DFT (r2SCAN) predicts that RhCu3 (I4/mmm, tetragonal) has a heat of formation of 0.0 eV atom⁻¹.